DFT results

Within r2SCAN+SOC, LuFeTeO6 in P-31c is found to have an orbital moment of Fe with magnetisation in the [1 0 0.06] direction of 0.014 μB and an orbital moment of Fe with magnetisation in the [−0.19 0 1] direction of 0.014 μB. CrRh₅As in No. 123 was studied in r2SCAN+SOC, where its Cr orbital magnetic moment (spin quantization axis along c) equals 0.014 μB and its m_L(Cr) with spins along the a direction equals 0.019 μB. Within r2SCAN+SOC, InCrSe₃ in No. 11 is found to have an orbital moment of Cr with magnetisation in the [0.82 0 1] direction of -0.005 μB and a Cr orbital magnetic moment (spin quantization axis along b) of -0.006 μB. Within r2SCAN+SOC, LaNi₃Pt₂ in No. 65 is found to have a La orbital magnetic moment (spin quantization axis along c) of -0.009 μB, a Pt orbital magnetic moment (spin quantization axis along c) of 0.043 μB, a La orbital magnetic moment (spin quantization axis along b) of -0.007 μB and a Pt orbital magnetic moment (spin quantization axis along b) of 0.047 μB. Within r2SCAN+SOC, Ni₅RhPt₆ in No. 71 is found to have a Rh orbital magnetic moment (spin quantization axis along b) of 0.061 μB and a m_L(Rh) with spins along the a direction of 0.037 μB. Within r2SCAN+SOC, FeAgZn in No. 129 is found to have a Fe orbital magnetic moment (spin quantization axis along c) of 0.063 μB and a m_L(Fe) with spins along the a direction of 0.050 μB. Hf₂MnNi₉ in No. 123 was studied in r2SCAN+SOC, where its Mn orbital magnetic moment (spin quantization axis along c) equals 0.018 μB and its m_L(Mn) with spins along the a direction equals 0.017 μB. Within r2SCAN+SOC, MnPd₅Ga in No. 123 is found to have a Mn orbital magnetic moment (spin quantization axis along c) of 0.018 μB and a m_L(Mn) with spins along the a direction of 0.016 μB. Within r2SCAN+SOC, CrNi₂Ir in No. 119 is found to have a Cr orbital magnetic moment (spin quantization axis along [1 1̄ 0]) of 0.034 μB and a Cr orbital magnetic moment (spin quantization axis along c) of 0.018 μB. CrMnRu4Ga2 in P4/mmm was studied in r2SCAN+SOC, where its m_L(Cr) with spins along the a direction equals -0.001 μB, its m_L(Mn) with spins along the a direction equals 0.024 μB, its m_L(Ru) with spins along the a direction equals 0.010 μB, its Cr orbital magnetic moment (spin quantization axis along c) equals 0.003 μB, its Mn orbital magnetic moment (spin quantization axis along c) equals 0.027 μB and its Ru orbital magnetic moment (spin quantization axis along c) equals 0.012 μB. Ti₂Ni₉Ru in No. 123 was studied in r2SCAN+SOC, where its Ru orbital magnetic moment (spin quantization axis along c) equals 0.079 μB and its m_L(Ru) with spins along the a direction equals 0.072 μB. Fe4Pd3Pt2 in C2/m was studied in r2SCAN+SOC, where its orbital moment of Pt with magnetisation in the [1 0 −0.29] direction equals 0.110 μB. FeIr₂Al₄ in No. 166 was studied in r2SCAN+SOC, where its m_L(Ir) with spins along the a direction equals 0.015 μB. Within r2SCAN+SOC, CoSe in Pmmn is found to have an orbital moment of Co with magnetisation in the [1 −0.26 0] direction of 0.102 μB and an orbital moment of Co with magnetisation in the [0.29 1 0] direction of 0.080 μB. Sr₂MnS₂F₂ in No. 115 was studied in r2SCAN+SOC, where its Mn orbital magnetic moment (spin quantization axis along c) equals 0.006 μB and its m_L(Mn) with spins along the a direction equals 0.006 μB. Within r2SCAN+SOC, Co₂CrGa in No. 123 is found to have a Cr orbital magnetic moment (spin quantization axis along c) of 0.001 μB, a m_L(Co) with spins along the a direction of 0.028 μB and a m_L(Cr) with spins along the a direction of -0.003 μB. MnP₂O₇ in No. 2 was studied in r2SCAN+SOC, where its orbital moment of Mn with magnetisation in the [−0.14 1 −0.35] direction equals -0.017 μB and its orbital moment of Mn with magnetisation in the [1 0.10 0.03] direction equals -0.017 μB. Within r2SCAN+SOC, KPbMnCl₅ in No. 15 is found to have an orbital moment of Mn with magnetisation in the [1 0 0.12] direction of 0.005 μB and a Mn orbital magnetic moment (spin quantization axis along b) of 0.005 μB. kanonaite (MnAlSiO₅) was studied in r2SCAN+SOC, where its Mn orbital magnetic moment (spin quantization axis along b) equals -0.006 μB. YMn₂GeN in No. 63 was studied in r2SCAN+SOC, where its m_L(Mn) with spins along the a direction equals 0.008 μB and its Mn orbital magnetic moment (spin quantization axis along c) equals 0.005 μB. Sc₆CrBi₂ in No. 189 was studied in r2SCAN+SOC, where its Cr orbital magnetic moment (spin quantization axis along c) equals -0.015 μB, its Bi orbital magnetic moment (spin quantization axis along c) equals 0.007 μB, its m_L(Cr) with spins along the a direction equals -0.016 μB and its m_L(Bi) with spins along the a direction equals 0.008 μB. Within r2SCAN+SOC, CrCo7 in P-6m2 is found to have a m_L(Cr) with spins along the a direction of -0.002 μB. MnFeAl₂ in No. 139 was studied in r2SCAN+SOC, where its Mn orbital magnetic moment (spin quantization axis along c) equals 0.019 μB, its Fe orbital magnetic moment (spin quantization axis along c) equals 0.047 μB, its m_L(Mn) with spins along the a direction equals 0.016 μB and its m_L(Fe) with spins along the a direction equals 0.047 μB. MnRhPtCu in No. 216 was studied in r2SCAN+SOC, where its Mn orbital magnetic moment (spin quantization axis along [1 1̄ 1]) equals 0.032 μB, its Pt orbital magnetic moment (spin quantization axis along [1 1̄ 1]) equals -0.006 μB and its Mn orbital magnetic moment (spin quantization axis along [110]) equals 0.034 μB.